Calculated properties

Ca4AuAl (P21/m) / DFT-r2SCAN / R at λ = 450 nm: 59 % / R at λ = 550 nm: 62 % / R at λ = 633 nm: 65 % / R at λ = 650 nm: 65 %
Sn2Rh2Sr (P4/nmm, tetragonal) / DFT-r2SCAN / R at λ = 450 nm: 48 % / R at λ = 550 nm: 55 % / R at λ = 633 nm: 58 % / R at λ = 650 nm: 60 %
Sn3Rh4Mg (I4/mmm, tetragonal) / DFT-r2SCAN / R at λ = 450 nm: 45 % / R at λ = 550 nm: 47 % / R at λ = 633 nm: 46 % / R at λ = 650 nm: 46 %
PtMn2Hf3 (P4/mmm, tetragonal) / DFT-r2SCAN / R at λ = 450 nm: 52 % / R at λ = 550 nm: 53 % / R at λ = 633 nm: 54 % / R at λ = 650 nm: 55 %
Ni2TlSe2 (I4/mmm, tetragonal) / DFT-r2SCAN / R at λ = 450 nm: 35 % / R at λ = 550 nm: 37 % / R at λ = 633 nm: 31 % / R at λ = 650 nm: 32 %
IrTi2B2 (P4/mbm, tetragonal) / DFT-r2SCAN / R at λ = 450 nm: 45 % / R at λ = 550 nm: 51 % / R at λ = 633 nm: 59 % / R at λ = 650 nm: 59 %
YbSeO4 (Cmcm, orthorhombic) / DFT-r2SCAN / R at λ = 450 nm: 12 % / R at λ = 550 nm: 8 % / R at λ = 633 nm: 5 % / R at λ = 650 nm: 5 %
Ir2Y2Si (C2/c, monoclinic) / DFT-r2SCAN / R at λ = 450 nm: 42 % / R at λ = 550 nm: 42 % / R at λ = 633 nm: 49 % / R at λ = 650 nm: 50 %